Simulation summary

According to ωB97M-V//ωB97X-D3(BJ), gaseous PtH⁻ (anion of: platinum monohydride) has a ground-state spin multiplicity of 1. According to ωB97M-V//ωB97X-D3(BJ), gaseous RuS2⁺ (rearranged, cation of: ruthenium disulfide) (remark: spin-contaminated) has a ground-state spin multiplicity of 2. At the ωB97M-V//ωB97X-D3(BJ) level, gaseous AlBrI⁺ (cation of: bromoiodoaluminium) shows a ground-state spin multiplicity of 1. At the ωB97M-V//PBE0-D3(BJ) level, gaseous BF shows a ground-state spin multiplicity of 1. According to ωB97M-V//ωB97X-D3(BJ), gaseous MoCl3(OiPr)⁺ (cation of: trichloro(isopropoxo)molybdenum) has a ground-state spin multiplicity of 2. According to ωB97M-V//ωB97X-D3(BJ), gaseous Mo(NMe2)3⁺ (cation of: tris(dimethylamido)molybdenum) (remark: a ground state's spin is unsure) has a ground-state spin multiplicity of 3. According to ωB97M-V//ωB97X-D3(BJ), gaseous MoMe⁻ (anion of: methylmolybdenum) has a ground-state spin multiplicity of 5. According to ωB97M-V//PBE0-D3(BJ), gaseous WCl5(AsH3) has a ground-state spin multiplicity of 2.